Computed values

LAK predicts that CuGeSSe [Pm, #6] has a D(E) averaged from about 0.2 eV below to about 0.2 eV above EF of 0.416 states/eV per atom.
r2SCAN meta-GGA gives CdP2Sn [P3m1, #156] (P = 3 GPa) a D(E) averaged from about 0.2 eV below to about 0.2 eV above EF of 0.104 states/eV per atom.
DFT (PBEsol) gives Sn7Si [Cm] (-0.75% biaxial strain in the (001) plane) a D(E) averaged from about 0.2 eV below to about 0.2 eV above EF of 0.076 states/eV per atom, an energy difference ΔE with respect to the unstrained lattice of 0.952 meV atom⁻¹ and a direction-averaged in-plane stress σip (positive for tension) of -0.625 GPa.
revPBE gives FeCo6Pt [P4/mmm] (+1.5% biaxial strain in the (110) plane) a D(E) averaged from about 0.2 eV below to about 0.2 eV above EF of 1.136 states/eV per atom, a spin polarization near EF of -69.22 % and a maximum spin magnetic moment on a single atom of 2.549 μ_B.